DFT results

Task: estimate the vdW-DF2 result for SiMe3Cl adsorbed on Ru(0001), with a quarter layer of O in hcp hollows (2×2) (intact molecule, surface coverage 0.99 nm^-2) (remark: at best metastable, as a reacted form is lower in r2SCAN+rVV10).
Answer: shortest bond from adsorbate Cl to surface Ru 2.79 angstrom

Task: estimate the r²SCAN+rVV10 result for a 3-atom Ir cluster on the bare IrO2(110) surface (lowest-energy isomer identified, without surface reaction) (remark: this method missed its lab check; may include a change of the surface itself; the thin slab distorts).
Answer: binding energy per atom relative to isolated adatoms (positive = bound) 1.17 eV and E_detach (one atom to an isolated adatom) 1.54 eV

Task: estimate the HSE06 on r²SCAN+rVV10 geometries result for tetragonal (P42/nmc) ZrO2 with Lu on 6.25% of the cation sites and Ta on 6.25% of the cation sites (stress-free, one quasi-random Zr28Lu2Ta2O64 cell) (remark: the same calculation in r2SCAN+rVV10 missed its lab check).
Answer: E − E_Pca2_1 27.0 meV per formula unit

Task: estimate the r²SCAN result for a Zn atom (bonded to 4 O; 2.56 Å from the defect) at interstitial H (charge -1; as H on metal; nearest metals Zn at 1.7 Å, In at 1.9 Å, Zn at 2.6 Å, Zn at 3.4 Å and Ga at 3.4 Å) in amorphous-phase InGaZnO4 (remark: such values missed their lab check; a learned potential made the glass; usually not the lowest form at this charge).
Answer: electric quadrupole interaction constant C_Q(⁶⁷Zn) -19.5 MHz and quadrupolar asymmetry parameter ηQ 0.82

Task: estimate the ωB97M-V/SMD//B3LYP-D4 result for Si–H bond cleavage by H2O in the Si(GeH3)2(OH)–H cluster model of SiGe in aqueous solution (3 additional explicit water molecules, pure water, associative mechanism) (remark: this method missed its lab check).
Answer: Gibbs energy change ΔG for forming the prereaction complex from the separated reactants at 25 °C 11.2 kJ mol⁻¹, relative Gibbs energy of the intermediate adduct (25 °C, separated reactants taken as zero) 89.1 kJ mol⁻¹, Gibbs energy change from the separated reactants to transition state 2 (Si–H bond scission accompanied by hydrogen transfer) at 25 °C 103.0 kJ mol⁻¹ and relative Gibbs energy of the post-reaction complex (25 °C, separated reactants as zero) -63.4 kJ mol⁻¹

Q: What does RPBE give for the Mo-Mo contact between bcc (110) faces with interfacial N at 12.5 at/nm² (written bottom/top, parallel close-packed rows) (remark: the same calculation in r2SCAN missed its lab check; an idealized interface)?
A: The smallest work of separation among the possible fracture planes is 2.29 J/m2.

Task: estimate the r²SCAN result for an O atom (bonded to 3 In and 1 Zn; 2.75 Å from the defect) at an O vacancy holding one H (charge -1; as H on metal; the missing O was bonded to 2 In and 2 Zn; nearest metals Zn at 1.5 Å, In at 2.1 Å, In at 2.2 Å, Zn at 2.4 Å and In at 3.4 Å) in a-In–Ga–Zn–O with cation ratio In:Ga:Zn = 2:1:1 (remark: such values missed their lab check; a learned potential made the glass; it may ionize in a larger cell; metals trap two of the electrons, and in HSE06 such forms are almost never as stable as charge +1).
Answer: ¹⁷O NMR quadrupolar coupling parameter C_Q 1.36 MHz and quadrupolar asymmetry parameter ηQ 0.35

Task: estimate the transition-state theory on ωB97M-V//r²SCAN+rVV10 result for the reaction Ru(acac)2(CO)2 → Ru(acac)2(CO)* + CO (Ru(acac)2(CO)2 = bis(acetylacetonato)dicarbonylruthenium) on methylated amorphous SiO2 (a model of SiOCH), with 2.8 Si-CH3 and 1.4 OH per nm² (1.45 nm² cell, gas at 10 Pa) (remark: r2SCAN+rVV10 missed its lab check on sticking probabilities; one patch of a glass that a learned potential made; the slab may have a lower form; with estimated vibrations).
Answer: log10(net TOF / s⁻¹) at 150 °C, without competing reactions -6.9, log10(net TOF / s⁻¹) at 250 °C, without competing reactions -6.2, log10(net TOF / s⁻¹) at 350 °C, without competing reactions -5.7 and log10(net TOF / s⁻¹) at 450 °C, without competing reactions -5.3

Q: What does r²SCAN + spin-orbit coupling + Boltzmann transport with a constant mean free path give for LaTiGe3 in P6_3/mmc (geometry optimized at the r²SCAN level) (remark: the same calculation in r2SCAN missed its lab check)?
A: The single-band carrier concentration at 295 K from the absolute value of the mean RH is 1.05 ×10²² cm⁻³ and the Hall mobility at 295 K normalized to a 1 nm mean free path is 1.76 cm² V⁻¹ s⁻¹.

Task: estimate the transition-state theory on HSE06-D3(BJ)//r²SCAN+rVV10 result for isopropoxodimethylaluminium adsorbed on a-Si3N4 with 4.3 NH2/nm² and 4.3 NH/nm² (cell footprint 1.16 nm²) (remark: not checked against measurements; one patch of a glass that a learned potential made; the slab has a lower form).
Answer: kB T² d ln k_des/dT for molecular desorption at 250 °C 2.00 eV, common logarithm of k_des in s⁻¹ for the molecularly adsorbed species leaving intact at 150 °C -3.4, common logarithm of k_des in s⁻¹ for the molecularly adsorbed species leaving intact at 250 °C 1.1, common logarithm of k_des in s⁻¹ for the molecularly adsorbed species leaving intact at 350 °C 4.2 and common logarithm of k_des in s⁻¹ for the molecularly adsorbed species leaving intact at 450 °C 6.4

Q: What does GGA-PBEsol give for the bcc Nb Σ13(510)[001] symmetric tilt GB (remark: the same calculation in r2SCAN missed its lab check)?
A: The grain-boundary energy, γGB is 1.162 J/m2.

Q: What does r²SCAN give for Zr3O in R32 (geometry optimized at the r²SCAN level)?
A: The a-axis ρ₀λ figure of merit in the constant-mean-free-path approximation is 58.6 ×10⁻¹⁶ Ω m², the ρλ along the c axis at constant λ is 26.9 ×10⁻¹⁶ Ω m² and the ρλ product (constant mean free path, from the direction-averaged conductivity) is 42.1 ×10⁻¹⁶ Ω m².